| crystal | system | functional | remark | log10 of the rate constant of the reaction from the adsorbed state in s⁻¹ (250 °C) |
|---|---|---|---|---|
| a-SiO2 with an OH site density of 4.1 sites/nm² | reaction CoCp(CO)2 → Co(C5H5)(CO)* + CO (CoCp(CO)2 = dicarbonyl(cyclopentadienyl)cobalt) at a full inhibitor layer of bis(dimethylamino)dimethylsilane (bound by SiMe2(NMe2)2 + H* → SiC4H12N* + C2H7N; 2.1 per nm²), less one molecule per cell,, 1.45 nm² slab cell, gas phase at 10 Pa | transition-state theory on rev-vdW-DF2//r2SCAN+rVV10 | not checked against measurements; one patch of a glass that a learned potential made; the reference layer relaxed to a lower form; the slab has a lower form; with estimated vibrations | -7.9 |
| a-HfO2 with an OH site density of 6.7 sites/nm² | reaction O-[C2H6ClSi]* + Hf(NMe2)4 → O-Hf(NMe2)3* + [C2H6ClSi]NMe2 (Hf(NMe2)4 = tetrakis(dimethylamido)hafnium) at a full inhibitor layer of dichlorodimethylsilane (bound by SiMe2Cl2 + H* → SiC2H6Cl* + HCl; 3.3 per nm²), less one molecule per cell,, 1.19 nm² slab cell, gas phase at 10 Pa | transition-state theory on rev-vdW-DF2//r2SCAN+rVV10 | not checked against measurements; an unconfirmed saddle; one patch of a glass that a learned potential made; with estimated vibrations | -8.1 |
| clean Ru(10-10) surface | reaction Hf(NMe2)4 → Hf(NMe2)3* + NMe2* (Hf(NMe2)4 = tetrakis(dimethylamido)hafnium) at a full inhibitor layer of aniline (bound by aniline → C6H6N* + ½ H2; 3.3 per nm²), 0.92 nm² slab cell, gas phase at 10 Pa | transition-state theory on optB88-vdW//r2SCAN+rVV10 | not checked against measurements; crowded by its periodic images; its electronic state is in doubt; r2SCAN+rVV10's magnetism here may be an artefact; the inhibitors move aside, over an unknown barrier; with estimated vibrations | -19.1 |
| bare W(110) | reaction SiH3(NiPr2) → SiH3* + NiPr2* (SiH3(NiPr2) = (diisopropylamino)silane) at a full inhibitor layer of aniline (bound by aniline → C6H6N* + ½ H2; 2.7 per nm²), 1.48 nm² cell, gas at 10 Pa | transition-state theory on rev-vdW-DF2//r2SCAN+rVV10 | not checked against measurements; from a constrained structure, not a true saddle; the inhibitors move aside, over an unknown barrier; with estimated vibrations | -18.1 |
| bare Cu(111) | reaction HfCp2Me2 → HfC11H13* + CH3* (HfCp2Me2 = bis(cyclopentadienyl)dimethylhafnium) at a full inhibitor layer of aniline (bound by aniline → C6H6N* + ½ H2; 5.4 per nm²), 1.48 nm² cell, gas at 10 Pa | transition-state theory on rev-vdW-DF2//r2SCAN+rVV10 | not checked against measurements; a surface atom is drawn up, over an unknown barrier; from a constrained structure, not a true saddle; the top may be a constrained point on the way into the layer; with estimated vibrations | -28.6 |
| bare TiN(100) | reaction [C4H9S]* + MoO2(acac)2 → acac* + [C4H9S]MoO2(acac) (MoO2(acac)2 = bis(acetylacetonato)dioxomolybdenum) at a full inhibitor layer of butanethiol (bound by BuSH → C4H9S* + ½ H2; 5.6 per nm²), 1.78 nm² cell, gas at 10 Pa | transition-state theory on rev-vdW-DF2//r2SCAN+rVV10 | not checked against measurements; from a constrained structure, not a true saddle; its electronic state is in doubt; the reference layer relaxed to a lower form; with estimated vibrations | -57.8 |